r2SCAN+rVV10 predicts that Ni1 Ru2 W1 (P4/mmm) ([001] axis strained uniaxially by -2%) has a DOS within ~0.2 eV of EF of 0.504 states/eV per atom, a mean Fermi velocity ⟨vF⟩ of 5.135 10⁵ m/s, an energy difference ΔE with respect to the unstrained lattice of 3.901 meV/atom and a stress along the uniaxial loading direction (positive for tension) of -4.824 GPa.

TM predicts that LaPd2Si (R-3m) has a DOS within ~0.2 eV of EF of 0.542 states/eV per atom and a mean Fermi velocity ⟨vF⟩ of 5.514 10⁵ m/s.

LDA predicts that cadmium silicon arsenide (CdSiAs2) (P-4m2) has a DOS within ~0.2 eV of EF of 0.142 states/eV per atom.

optB88-vdW gives Nb2 V1 (P-3m1) a DOS within ~0.2 eV of EF of 1.676 states/eV per atom.